Computed values

compound	symmetry	theory	result
MgLaZnIn2	#119	DFT (r2SCAN)	lattice parameter a 4.529 angstrom; unit-cell edge length c 12.06 angstrom; density 6.148 g/cc; average nearest-neighbor distance ⟨d_NN⟩ 2.925 angstrom
Ti3Ir2CuGa2Al	#38	DFT (r2SCAN)	lattice parameter a 2.980 angstrom; cell parameter along the b axis 12.45 angstrom; unit-cell edge length c 7.156 angstrom; density 9.486 g/cc; average nearest-neighbor distance ⟨d_NN⟩ 2.569 angstrom